Zn3SSe2 (space group No. 119), (100) surface, 3.9 Å film / r2SCAN+D4 (remark: doubtful: it includes the strain energy of another functional's geometry) / surface energy 0.46 J/m2
chalcopyrite AgInS2, W_In, 1 in 8 / HSE06 (remark: doubtful: it includes the strain energy of another functional's geometry) / substitution energy 2.97 eV
HfNbN2 (space group No. 57), (110) surface, 8.0 Å film / r²SCAN / surface energy 2.52 J/m2
RaSrBr4 (space group No. 166), Na_Sr, 1 in 4 / HSE06 (remark: doubtful: it includes the strain energy of another functional's geometry) / substitution energy 5.14 eV
tetragonal GeP, V_P⁰, 32-atom cell / HISS / density of states within about 0.4 eV of the Fermi level 0.208 states/eV per atom
LaBi3 (space group No. 139), (100) surface, 4.7 Å film / LDA / density of states within about 0.2 eV of the Fermi level 0.704 states/eV per atom
Fe2RuB3 (space group No. 155) / PBEsol / density of states within about 0.4 eV of the Fermi level 0.456 states/eV per atom / energy of mixing from RuB and FeB in the P-6m2 structure 36.55 meV/atom
Nb5W2 (space group No. 139), (100) surface, 6.4 Å film / PBEsol / work function 3.87 eV
Ca5Bi3 (space group No. 193), Cd_Bi, 1 in 12 / HSEsol / density of states within about 0.4 eV of the Fermi level 0.226 states/eV per atom
Ga3Se4 (space group P-43m) / PBEsol / lattice constant a 5.597 Å
Hf6PtSn (space group Pm-3), Ir substituting for Pt, 1 in 4 / PBEsol / density of states within about 0.4 eV of the Fermi level 0.981 states/eV per atom
MgCd2Hg2Te5 (space group No. 8), vanadium incorporated on the Cd sublattice (site 2 of 2), 1 in 6 / HISS / calculated gap between filled and empty levels 1.324 eV / net spin moment of the cell 3 μB / largest spin moment on one atom 2.750 μB